Simulation summary

(001) monoclinic Pt3Si surface, half a layer of Pt termination above Pt
functional: r2SCAN meta-GGA
work function: 5.22 eV

(001) ZrTa3C4 surface (space group #139), ZrTaC2 termination above Ta2C2
functional: r2SCAN meta-GGA
work function: 3.23 eV

(100) TiCuGa2 surface (space group #123), TiGa termination above CuGa
functional: r2SCAN meta-GGA
work function: 4.10 eV

Zr6AuBi (space group Pm-3), (100) surface, ending in Zr over Zr2Au
functional: r2SCAN meta-GGA
work function: 3.37 eV

(103) MnNi2Al3 surface (space group #123), MnNi2Al3 termination above MnNi2Al3
functional: r2SCAN meta-GGA
work function: 4.73 eV

(001) YRhIr surface (space group #74), Y termination above 2 Ir
functional: r2SCAN meta-GGA
work function: 3.11 eV

NdRh2B2C (space group I4/mmm), (101) surface, ending in half a plane of Nd over Rh
functional: r2SCAN meta-GGA
work function: 2.91 eV

Ni3Si (space group Pm-3m), (100) surface, ending in NiSi over 2 Ni
functional: r2SCAN meta-GGA
work function: 4.47 eV

Sr2Pd (space group Pnma), (001) surface, ending in Sr over Pd, Sr and Sr
functional: r2SCAN meta-GGA
work function: 2.54 eV

(100) Zr2WSi2 surface (space group #127), half a layer of W termination above Si
functional: r2SCAN meta-GGA
work function: 4.00 eV

(130) Co5Si surface (space group #59), Co5Si termination above Co5Si
functional: r2SCAN meta-GGA
work function: 4.97 eV

SrRh2As2 (space group I4/mmm), (103) surface, ending in Rh over As
functional: r2SCAN meta-GGA
work function: 3.90 eV

(110) Y2Au2In surface (space group #127), Y termination above 2 In
functional: r2SCAN meta-GGA
work function: 3.54 eV

(001) MnFe3B4 surface (space group #25), Fe termination above B, B and Mn
functional: r2SCAN meta-GGA
work function: 4.49 eV

CaNi2P2 (space group I4/mmm), (001) surface, ending in P over 2 Ni
functional: r2SCAN meta-GGA
work function: 5.15 eV

Gd2Cu2Cd (space group P4/mbm), (100) surface, ending in half a plane of Cd over Cu
functional: r2SCAN meta-GGA
work function: 3.79 eV

(110) ZrTi2N surface (space group #65), Ti termination above N
functional: r2SCAN meta-GGA
work function: 3.17 eV

(010) Eu2Rh5B4 surface (space group #69), 2 B termination above 4 Rh
functional: r2SCAN meta-GGA
work function: 5.35 eV

(001) Ta7Mo surface (space group #12), half a layer of Mo termination above Ta
functional: r2SCAN meta-GGA
work function: 3.80 eV

(10-14) AgMn3Cr8S16 surface (space group #160), 4 S termination above 4 Cr, 4 S and 2 Mn
functional: r2SCAN meta-GGA
work function: 5.71 eV

MgSi23 (space group Pm-3n), (110) surface, ending in 2 Si over 2 Si, Si and Si
functional: r2SCAN meta-GGA
work function: 4.49 eV

(100) SrMg surface (space group #221), Sr termination above Mg
functional: r2SCAN meta-GGA
work function: 2.71 eV

(10-11) Zr2GaC surface (space group #166), half a layer of Ga termination above Zr
functional: r2SCAN meta-GGA
work function: 3.30 eV

(10-10) YbCuSi surface (space group #194), half a layer of Yb termination above CuSi
functional: r2SCAN meta-GGA
work function: 2.73 eV